Calculated properties

Calculations on MoGdO4 in #141 with PBEsol+DMFT yield a largest paramagnetic-state d-shell local moment at long times of 0.822 μB and a max. instantaneous d moment of 1.635 μB.

With PET-OMAD-S (machine-learned potential), we obtain for Ga2Hf3 in #127 (+2% isotropic strain within the (001) plane) an E_strain of 7.208 meV atom⁻¹ and an average of the two in-plane principal stresses (tension taken as positive) of 2.350 GPa.

Calculations on Ti5CuNi2 in P4/mmm with MACE-MPA-0 (machine-learned potential) yield an aggregate shear-wave velocity VS of 2.475 km/s and a Debye characteristic temperature from elastic data of 341.2 K.

Calculations on Mo2TiS6 in #162 (fixed TiSn2S6 cell) with DFT (LDA) yield a net magnetic moment μ of 0.00 μB/atom.

With PET-OMAD-S (machine-learned potential), we obtain for GaSbAl4N2P4 in #8 (remark: without LO-TO splitting) a top zone-centre optical mode of 715 cm^-1.

With rev-vdW-DF2, we obtain for Sn2ZrSe6 in #164 (remark: without LO-TO splitting) a top zone-centre optical mode of 249 cm^-1.

With hybrid DFT (HSE06), we obtain for Cd4S2SeTe in #115 a calculated band gap of 1.38 eV.

With HLE17, we obtain for GaInZnSe3Te in #1 (uniaxially strained by +2.4% along [100], zero transverse strain) a calculated band gap of 1.53 eV.

With vdW-DF-C09, we obtain for CsKPdSi2 in P-6m2 a Hill-averaged shear modulus GH of 8.18 GPa, a Hill Young's modulus EH of 21.85 GPa and a VRH Poisson's ratio of 0.335.

With DFT-PBEsol, we obtain for NaNi2AlSe4 in I-42m an elastic stiffness coefficient c33 of 42.32 GPa, an elastic stiffness coefficient c44 of 9.65 GPa, a VRH Poisson's ratio of 0.376, a polycrystalline longitudinal sound velocity of 3.917 km/s, an aggregate shear-wave velocity VS of 1.746 km/s and a Debye characteristic temperature from elastic data of 214.3 K.

Calculations on SnCuGeO5 in #15 with vdW-DF-cx (remark: doubtful: the gap is so narrow that the bands may be inverted) yield an effective mass of electrons of 1.34 mₑ.

With vdW-DF-cx, we obtain for ScSiNO2 in Imma (on the lattice of LuSiNO2) a calculated min. direct gap of 1.373 eV.

Calculations on ZnRb2S2 in #72 with DFT-PBEsol (remark: doubtful) yield a directionally averaged hole effective mass (harmonic mean) of 1.746 mₑ.

With r²SCAN+D3(BJ), we obtain for PtSnHfSe6 in #146 (at p = 2 GPa) a calculated band gap of 0.64 eV.

With DFT-PBEsol, we obtain for Hf3Zr3GaBi2 in P-62m (+1.5% biaxial strain in the (11-20) plane) a density of states within about 0.2 eV of the Fermi energy of 0.379 states/eV per atom, an E_strain of 5.517 meV atom⁻¹ and an average of the two in-plane principal stresses (tension taken as positive) of 2.717 GPa.

Calculations on NbW2S4Se2 in P-3m1 with rMS-RPBEl (remark: doubtful: it includes the strain energy of another functional's geometry) yield a heat of formation of -0.47 eV per atom.